{"formula": "monoclinic Pt5Zn", "sg": "C2/m, monoclinic", "xc": "hybrid DFT (HSE06)", "mean atomic volume [Å3/atom]": 14.9}
{"formula": "cubic CoNi7", "sg": "Fm-3m, cubic", "case": "on the lattice of CoIr7", "xc": "PET-OMat-S (machine-learned potential)", "remark": "without LO-TO splitting", "highest-frequency Γ mode without LO–TO splitting [cm-1]": 121}
{"formula": "rhombohedral Fe2O3", "sg": "R-3c, rhombohedral", "xc": "DFT (r2SCAN)", "E_f [eV/atom]": -1.37, "observed": "formation enthalpy = -824.2 kJ/mol"}
{"formula": "BaPbF4", "sg": "P4/mmm", "xc": "DFT (r2SCAN)", "frequency of the lowest Γ-point optical mode (negative values denote imaginary frequencies) [cm-1]": 39.85, "direction-averaged optical dielectric constant": 2.693, "n∞ (orientational average)": 1.641, "optical birefringence (extraordinary minus ordinary)": -0.020}
{"formula": "trigonal CaCu2P2", "sg": "P-3m1, trigonal", "xc": "DFT (PBEsol)", "C33 [GPa]": 107.2, "C44 [GPa]": 41.70, "polarization-averaged intraband plasma energy [eV]": 4.724, "ωp (basal plane) [eV]": 5.193, "ħω_p,c [eV]": 3.609, "direction-averaged ρλ [10⁻¹⁶ Ω m²]": 10.66}
{"formula": "orthorhombic TiRu2RhAl2", "sg": "Cmmm, orthorhombic", "xc": "DFT (r2SCAN)", "E_f [eV/atom]": -0.93}
{"formula": "monoclinic ordered Ga0.5Al0.5P0.375As0.625", "sg": "Cm, monoclinic", "xc": "GFN1-xTB (tight binding)", "mean atomic volume [Å3/atom]": 22.4}
{"formula": "CoCu8", "sg": "I4/mmm", "case": "on the lattice of CoNi8", "xc": "DFT (PBEsol)", "net spin moment [μB per atom]": 0.10}